Calculated properties

formula; space group; method; result
Y₂Cu₂Ga; C2/c; DFT-r2SCAN; "spectral extent of optical hyperbolicity 0.00 eV; mean interband ε″ (800–2500 nm) 47"
LaRhO₃; Cmcm; DFT-r2SCAN; "average Bader volume per La atom 16.3 Å3; average Bader volume per Rh atom 12.0 Å3; average Bader volume per O atom 11.1 Å3"